When the complex formed by Mg substituting for B and H in an interstitial position in h-BN (at the measured lattice, charge +1, spin 1/2, about C1 symmetry, nucleus: Mg with 4 N at 1.96 to 2.12 Å and 1 H at 2.12 Å, part of the defect, 2.0 Å from the atom with the most spin) is calculated with DFT-HSE06 (remark: the isotropic part lacks core polarization), the isotropic ²⁵Mg hyperfine coupling a is 8.26 MHz and the axial ²⁵Mg hyperfine coupling b (A∥ = a + 2b) is -0.58 MHz.
When the complex formed by Mg substituting for Ti and an O-site vacancy in tetragonal SrTiO3 [No. 140] (charge +1, spin 1/2, on the O site with 4 Sr and 2 Ti at a mean 2.49 Å, about C1 symmetry, nucleus: Mg with 5 O at 1.94 to 2.01 Å, part of the defect, 4.21 Å from the atom with the most spin) is calculated with r²SCAN on HSE06 geometries (remark: this charge is never the stable one; some of the distortion may be the host's own; the isotropic part lacks core polarization), the isotropic ²⁵Mg hyperfine coupling a is -0.01 MHz and the axial ²⁵Mg hyperfine coupling b (A∥ = a + 2b) is -0.04 MHz.
When the complex formed by C substituting for O and Mg substituting for Zr in baddeleyite (ZrO2) (charge -1, spin 1/2, on the O site with 3 Zr at a mean 2.09 Å, about C1 symmetry, nucleus: Mg with 6 O at 2.03 to 2.43 Å and 1 C at 2.50 Å, part of the defect, 2.5 Å from the atom with the most spin) is calculated with DFT-HSE06 (remark: this charge is never the stable one; the isotropic part lacks core polarization), the isotropic ²⁵Mg hyperfine coupling a is 0.63 MHz and the axial ²⁵Mg hyperfine coupling b (A∥ = a + 2b) is -0.13 MHz.
We ran DFT-HSE06 on the complex formed by Mg substituting for Si and vanadium substituting for Si in 4H-SiC [No. 186] (4H polytype, charge 0, spin 1/2, on the hexagonal site of Si and the quasi-cubic site of Si, about C1 symmetry, nucleus: Mg with 4 C at 2.06 to 2.16 Å, part of the defect, 2.16 Å from the atom with the most spin) (remark: rough, as it's sensitive to the k-mesh; the isotropic part lacks core polarization) and found that its isotropic ²⁵Mg hyperfine coupling a is 8.90 MHz and its axial ²⁵Mg hyperfine coupling b (A∥ = a + 2b) is -3.38 MHz.
When the complex formed by Mg substituting for Si and P substituting for Si in beta-Si3N4 [No. 176] (charge 0, spin 1/2, about C1 symmetry, nucleus: Mg with 4 N at 1.92 to 2.00 Å, part of the defect, 2.0 Å from the atom with the most spin) is calculated with DFT-HSE06 (remark: the isotropic part lacks core polarization), the isotropic ²⁵Mg hyperfine coupling a is 2.89 MHz and the axial ²⁵Mg hyperfine coupling b (A∥ = a + 2b) is -0.18 MHz.
When Al on Mg's site next to Ti on Mg's site in MgO [Fm-3m] (charge 0, spin 3/2, about C2v symmetry, nucleus: Mg with 6 O at 2.09 to 2.33 Å, 2.95 Å from the atom with the most spin, mean of 2 alike) is calculated with r²SCAN on HSE06 geometries (remark: the isotropic part lacks core polarization), the isotropic ²⁵Mg hyperfine coupling a is -2.40 MHz and the axial ²⁵Mg hyperfine coupling b (A∥ = a + 2b) is -0.26 MHz.
When Mg on Al's site next to Si on Al's site in alpha-Al2O3 [R-3c] (charge -1, spin 1/2, about C1 symmetry, nucleus: Mg with 6 O at 1.94 to 2.09 Å, part of the defect, 3.11 Å from the atom with the most spin) is calculated with r²SCAN on HSE06 geometries (remark: this charge is never the stable one; the isotropic part lacks core polarization), the isotropic ²⁵Mg hyperfine coupling a is -0.30 MHz and the axial ²⁵Mg hyperfine coupling b (A∥ = a + 2b) is -0.09 MHz.
When the complex formed by C substituting for O and Mg substituting for Hf in ordered Hf0.5Zr0.5O2 [No. 7] (polar orthorhombic phase, Hf and Zr in alternate (001) planes, charge +1, spin 1/2, on the O site with 2 Hf and 1 Zr at a mean 2.11 Å, about C1 symmetry, nucleus: Mg with 6 O at 1.95 to 2.31 Å and 1 C at 2.23 Å, part of the defect, 2.23 Å from the atom with the most spin) is calculated with PBEsol on HSE06 geometries (remark: this charge is never the stable one; the isotropic part lacks core polarization), the isotropic ²⁵Mg hyperfine coupling a is 0.32 MHz and the axial ²⁵Mg hyperfine coupling b (A∥ = a + 2b) is -0.51 MHz.